First-principles data

formula, symmetry, system, lab value, method, remark, result
ordered PbGe0.6Si0.4, R3m, -, -, mBEEF, -, electronic DOS in a window of about ±0.2 eV centered on the Fermi energy 0.380 states/eV per atom
RbYSTe, R3m, -, -, DFT-r2SCAN, -, ε(0) 12
Ta3Pd, Pm-3n, -, -, rev-vdW-DF2, -, ΔE_f -0.2 eV atom⁻¹
Ba3MgO, Pm-3m, "+2% biaxial strain in the (001) plane, other dimensions held", -, DFT-HSE06, -, lowest zone-centre optic mode frequency (negative when imaginary) -77.37 cm-1
Sr2ZrTiO6, C2/m, -, -, DFT-r2SCAN, -, ε(0) 74
BaSnSSe, Pmm2, with the lattice vectors of SrSnSSe, -, AM05, -, calculated lowest direct bandgap 0.282 eV
Hf2ZrPbO8, I-4, -, -, DFT-r2SCAN, -, volume per atom 12 A^3/atom
TaNbAsP, Pc, "+1.5% biaxial strain in the (010) plane, other dimensions held", -, DFT-PBEsol, without LO-TO splitting, highest phonon wavenumber at q = 0 (without LO–TO splitting) 363 cm-1
Zn2Y6Ga3Si, I4mm, -, -, DFT-r2SCAN, -, volume per atom 22 A^3/atom
Ba2MgTe2F2, P-4m2, -, -, DFT-PBEsol, -, ΔE_f -2.4 eV atom⁻¹
Heusler MnCo2Sn, -, +2.25% shear deformation between [110] and [001], "unstrained MnCo2Sn (L2_1, Fm-3m): ordered moment 3.6 μB (for Mn)", DFT (LDA), -, electronic DOS in a window of about ±0.2 eV centered on the Fermi energy 0.345 states/eV per atom; mean Fermi velocity ⟨v_F⟩ 5.002 10⁵ m/s; spin polarization around the Fermi energy 66.94 %; largest local spin magnetic moment μ_spin 2.993 μB; E_strained − E_unstrained 2.387 meV per atom; shear stress 2.732 GPa
Ti2Pd2Au2InAl, P-4m2, -, -, PET-OMat-S (machine-learned potential), -, lowest zone-centre optic mode frequency (negative when imaginary) 26.66 cm-1